DFT results

SrSb2 in Pnma by r2SCAN+rVV10 → mean Bader charge (Sr) 1.38 e, mean Bader charge (Sb) -0.69 e
MoF<sub>5</sub> (molybdenum fluoride) in C2/c by DFT-HSE06 → theoretical least direct gap 1.95 eV
Mg<sub>3</sub>MnO<sub>4</sub> (magnesium manganese oxide) in Pmmm by DFT-HSE06 → theoretical band gap 3.89 eV
Mo-Rh-Pt compound MoRhPt<sub>3</sub> in Cm by DFT-r2SCAN → mean Bader basin volume (Mo) 12.2 Å³, mean Bader basin volume (Rh) 14.1 Å³, mean Bader basin volume (Pt) 16.2 Å³
K2Ag2TiS4 in P42/mcm by r2SCAN+rVV10 → energy above hull 0.0 meV/atom, cohesive energy 3.95 eV/atom, density 3.53 g/cm³
La2Ru2Ga in Cmce by DFT-r2SCAN → reflectance (450 nm) 55 %, reflectance (550 nm) 55 %, reflectance (633 nm) 57 %, reflectance (650 nm) 58 %
Sr-Pd-Ag compound Sr<sub>2</sub>PdAg<sub>2</sub> in C2/m by DFT-r2SCAN → resistivity times mean free path along worst axis 31.6 ×10⁻¹⁶ Ω m²
Ba<sub>3</sub>WO<sub>6</sub> (barium tungsten oxide) in Fm-3m by DFT-r2SCAN → theoretical least direct gap slope with log volume -2.18 eV, hydrostatic bulk modulus 106 GPa